Simulation summary

When the vacancy-Si pair (Vac_N–Si_B) in hexagonal boron nitride (at the measured lattice, charge -1, spin 1/2, about C2 symmetry, nucleus: B with 2 N at 1.43 to 1.48 Å and 1 Si at 1.96 Å, 1.96 Å from the atom with the most spin, mean of 2 alike) is calculated with r2SCAN on HSE06 geometries (remark: in a test radical the isotropic part was over 25% off the all-electron value), the isotropic ¹¹B hyperfine coupling constant is 38.6 MHz and the b(¹¹B) (A∥ = a + 2b) is 13.4 MHz.